DFT results

crystal  case  theory  remark  result
free-standing (001) slab of polar orthorhombic (Pca21) HfO2 with 3 cation layers  polar axis c, with 1 × (OH⁻ added on the positive face and H⁺ added on the negative face) per 26 Å² cell  r²SCAN+rVV10  not checked against measurements; the bare film is only metastable  reaction energy relative to the bare film per pair of charges added to the surfaces, with uptake of H2O (negative if favorable) -3.745 eV
free-standing (100) slab of polar orthorhombic (Pca21) Hf0.5Zr0.5O2 with 4 cation layers  polar axis c, Hf and Zr in alternate planes, with 2 × (O replaced by 2 F) on each face per 26 Å² cell  one-shot HSE06 on r²SCAN+rVV10 orbitals and geometries  not checked against measurements; the bare film is only metastable  formation energy of the F-substituted slab from the clean slab and HF with loss of H2O, per O replaced by 2 F (negative if favourable) -1.988 eV; IE shift vs. bare film (from bulk Ev, avg. of both faces) 1.62 eV